tetragonal La2Hf2O5Se2 in I4/mmm by PBEsol -> elastic stiffness constant C13 82.95 GPa, elastic stiffness constant C33 159.4 GPa, elastic stiffness constant C44 36.62 GPa, Voigt-Reuss-Hill Poisson ratio ν_VRH 0.305, isotropic aggregate VP 5.137 km s⁻¹, polycrystalline shear wave velocity 2.721 km s⁻¹